Q: What does PBE give for Al₂GaSc₃N₆ in Cm, no. 8 (+2.25% [100]/[001] shear strain)?
A: The mh* (harmonic average over directions) is 1.610 m₀.

Task: estimate the PBE result for chalcopyrite ZnSiAs₂.
Answer: mh* (harmonic average over directions) 0.153 m₀

Q: What does PBE give for SrMn2O4 in C2/c (+0.5% uniaxial strain along [100]) (remark: doubtful)?
A: The mh* (harmonic average over directions) is 2.324 m₀.

Q: What does LDA give for SnGe5Se2Te4 in Cm (+2% uniaxial strain along [001], other dimensions held) (remark: doubtful: the gap is so narrow that the bands may be inverted)?
A: The mh* (harmonic average over directions) is 0.139 m₀.

Task: estimate the TPSS result for ordered Sn₀.₇₅Si₀.₂₅C in P4̄3m, no. 215.
Answer: mh* (harmonic average over directions) 0.548 m₀

Q: What does PBE give for TiZrPb₂O₆ in I4mm, no. 107 (+1.5% [001] uniaxial strain, lateral dimensions fixed)?
A: The mh* (harmonic average over directions) is 0.568 m₀, the energy difference ΔE with respect to the unstrained lattice is 0.132 meV atom⁻¹ and the tension-positive uniaxial stress is 0.588 GPa.

Q: What does PBE give for Ag₂TlPS₄ in I4̄2m, no. 121 (remark: doubtful)?
A: The mh* (harmonic average over directions) is 0.575 m₀.

Q: What does r2SCAN give for AlScLa₂O₆ in P4/mmm, no. 123?
A: The mh* (harmonic average over directions) is 0.767 m₀.

Task: estimate the PBE+D3(BJ) result for Al₃Se₂S in Cm, no. 8.
Answer: mh* (harmonic average over directions) 0.491 m₀

Q: What does mBJ give for Mg₆Cd₂S₅Se₃ in P3m1, no. 156 (+3% equibiaxial strain in (0001))?
A: The mh* (harmonic average over directions) is 0.637 m₀.

Q: What does LDA give for CaCdF4 in P4/mmm (+0.8% biaxial strain in the (100) plane)?
A: The mh* (harmonic average over directions) is 1.923 m₀, the energy difference ΔE with respect to the unstrained lattice is 0.824 meV atom⁻¹ and the average of the two in-plane principal stresses (tension taken as positive) is 1.271 GPa.

Q: What does PBE give for Li₆NCl₃ in I4/m, no. 87 (remark: doubtful)?
A: The mh* (harmonic average over directions) is 3.259 m₀.

Q: What does LDA give for Ga₃PAs₂ in P3m1, no. 156 (in the Al₃PAs₂ lattice)?
A: The mh* (harmonic average over directions) is 0.114 m₀.

Task: estimate the LDA result for GeBi₃SbTe₇ in P3m1, no. 156 (-1.2% equibiaxial strain in (0001)).
Answer: mh* (harmonic average over directions) 0.144 m₀

Task: estimate the rSCAN result for hexagonal La2O2S in P-3m1 (-1.2% biaxial strain in the (10-10) plane).
Answer: mh* (harmonic average over directions) 1.436 m₀

Q: What does RPBE give for ScSi₂NbO₈ in I4̄m2, no. 119 (+1.2% equibiaxial strain in (001))?
A: The mh* (harmonic average over directions) is 2.299 m₀.